Q: What does PBEsol + Boltzmann transport with a constant mean free path give for rock-salt LaSe (Fm-3m) (r2SCAN structure) (remark: the same calculation in r2SCAN missed its lab check; without dispersion, so weakly bound layers or chains may lie too far apart)?
A: The ordinary low-field Hall coefficient R_H at 295 K (negative for electrons) is -2.94 ×10⁻¹⁰ m³/C.

Q: What does transition-state theory with Eckart tunneling on ωB97M-V//ωB97X-D3(BJ) give for the gas-phase reaction Ru(cyclo[CHCHCHCHN])(EtCp) + Si(OH)(NH2)3 → Ru(OSi(NH2)3)(EtCp) + cyclo[CHCHCHCHNH] (second reactant: a molecular model of a silanol on nitride; surface modeled: silicon nitride) (remark: not checked against measurements; another of the model's groups binds in the highest saddle, which may lie too low; part of the path wasn't followed, so the barrier may be higher)?
A: The base-10 logarithm of the high-pressure-limit probability of reaction per collision at 100 °C is -17.4, the base-10 logarithm of the high-pressure-limit probability of reaction per collision at 200 °C is -15.2, the base-10 logarithm of the high-pressure-limit probability of reaction per collision at 300 °C is -13.8 and the base-10 logarithm of the high-pressure-limit probability of reaction per collision at 400 °C is -12.8.

Task: estimate the r2SCAN-D4//ωB97X-D3(BJ) result for the reaction HfF₂(NH₃)(g) → HfF₂(g) + NH₃(g) (remark: not checked against measurements; the spin-orbit correction may lower a closed shell slightly too much).
Answer: bond dissociation energy (BDE) at 0 K 0.98 eV

Task: estimate the scalar-relativistic r2SCAN result for an isolated system of one neutral xenon atom and one neutral rhenium atom (best candidate found for the electronic ground state).
Answer: ε_HOMO(R = 2.6 Å) -4.12 eV, ε_HOMO(R = 2.8 Å) -4.16 eV, ε_HOMO(R = 3 Å) -4.28 eV, ε_HOMO(R = 3.25 Å) -4.44 eV, ε_HOMO(R = 3.5 Å) -4.59 eV and ε_HOMO(R = 3.75 Å) -4.71 eV

Task: estimate the r2SCAN+rVV10 result for the reaction [C5H6O2]H* + Hf(OtBu)4 → [C5H6O2]Hf(OtBu)3* + tBuOH (Hf(OtBu)4 = tetrakis(tert-butoxo)hafnium) at a full inhibitor layer of acetylacetone (enol) (bound by Hacac → C5H7O2* + ½ H2; 2.5 per nm²) on bare (0001) face of ruthenium (1.57 nm² supercell).
Answer: transition-state Bader charge of the reacting H atom 0.64 e and transition-state Bader charge of the reacting Hf atom 2.66 e

Q: What does r2SCAN+rVV10 on rescaled rev-vdW-DF2 geometries give for Br in place of one Ir atom 0.6 Å below the Si-terminated IrSi(011) surface (axes b < a < c, Br relaxes off the site) (remark: the same calculation in rev-vdW-DF2 missed its lab check on pure metals; metastable, as the impurity lies lower away from the site)?
A: The reaction energy for substituting Br for Ir, consuming HBr(g) and yielding ½ H₂(g) and Ir(s) is 0.17 eV.

Task: estimate the r2SCAN+rVV10 result for the reaction N-H* + CoCp2 → N-Co(C5H5)* + CpH (CoCp2 = bis(cyclopentadienyl)cobalt) on a-Si₃N₄ surface bearing 4.3 NH₂ groups and 4.3 NH groups per nm² (1.16 nm² supercell) (remark: this method missed its lab check on barriers; a lower path may exist; a spin crossing wasn't calculated; its edge-sharing tetrahedra may be unusually reactive; one patch of a glass that a learned potential made; the slab has a lower form).
Answer: E_a from the adsorbed state 1.44 eV and TS energy relative to separated reactants 0.70 eV

Task: estimate the DD-PBE0 result for interstitial fluorine in amorphous indium zinc oxide (In:Zn = 1:1) (fluoride site at q = -1, bond lengths F–In 2.12 Å, F–Zn 2.27 and 2.38 Å, Fermi level at the CBM, relative to ½F₂) (remark: a learned potential made the glass; not checked against measurements; one site in one model).
Answer: formation energy in charge state -1 -3.24 eV

Q: What does PBE0-D3(BJ)//ωB97X-D3(BJ) give for the gas-phase reaction MoOF4 + Si(OH)2(OSiH3)2 → MoO(OSi(OH)(OSiH3)2)F3 + HF (second reactant: a molecular model of a geminal silanol; surface modeled: silica) (remark: not checked against measurements; the new group bends back onto the metal, which a surface may not allow)?
A: The heat of reaction ΔH at 298 K is -11.2 kJ/mol.

Task: estimate the r2SCAN+rVV10 result for monoclinic P21/c Hf₀.₅Zr₀.₅O₂ with 18.8% cation-site Nd doping and 4.69% of O sites vacant for charge compensation (zero pressure, one Hf₁₃Zr₁₃Nd₆O₆₁ SQS) (remark: a more distorted form of the stress-free monoclinic phase is lower).
Answer: density 7.644 g/cm³ and ω_eff of the polar phonons 321 cm⁻¹

Task: estimate the DFT (r2SCAN) result for a free-standing 0.63 nm thick (100) film of W (Im-3m) (4 atomic layers) (remark: magnetic here, unlike the bulk, perhaps spuriously; functionals differ widely on its moments).
Answer: maximum atomic magnetic moment 0.34 μ_B, lowest site magnetic moment (largest moment taken as positive) -0.04 μ_B and summed site magnetic moments Σm_i per 4-atom cell 0.60 μ_B

Task: estimate the DFT (r2SCAN) result for Ru_Al at the Σ3 (111)[1-10] STGB in CsCl-type RhAl (solute on the roomiest Al site, 0.61 nm² of boundary per solute atom) (remark: not checked against measurements).
Answer: E_seg relative to a substitutional site in bulk RhAl (negative if bound) -0.61 eV

Task: estimate the hybrid DFT (HSE06) result for Hᵢ-Nᵢ in 4H-SiC (P6₃mc) (4H polytype, charge +1, spin 1/2, about Cs symmetry, nucleus: Si with 1 N at 1.75 Å and 3 C at 1.84 to 1.88 Å, 1.75 Å from the atom with the most spin) (remark: the isotropic part lacks core polarization).
Answer: ²⁹Si isotropic hyperfine coupling constant 17.6 MHz and anisotropic HF interaction constant b for ²⁹Si (defined by A∥ = a + 2b) 0.30 MHz

Task: estimate the r2SCAN on PBEsol geometries result for randomly placed P atoms on Si sites in CoSi (P213) (12.0 per 100 lattice sites, or 24% of the Si sites).
Answer: approximate Co share of the projected DOS at the Fermi level 91 %, approximate Si share of the projected DOS at the Fermi level 5 % and approximate P share of the projected DOS at the Fermi level 4 %

Q: What does RPBE on rescaled r2SCAN geometries give for interstitial H in RuTi (Pm-3m) (most stable site, H next to 2 Ru and 2 Ti, H taken from H2 gas) (remark: not checked against measurements)?
A: The energy of solution ΔE_sol (ZPE not included) is 0.61 eV and the solution energy including r2SCAN zero-point energy is 0.71 eV.

Task: estimate the CCSD(T)//ωB97X-D3(BJ) result for the reaction GaCl₂(NSi₂H₆)(g) + e⁻ → GaCl₂⁺(g) + NSi₂H₆(g) + 2e⁻ (remark: not checked against measurements).
Answer: 0 K thermochemical limit for the reaction 12.23 eV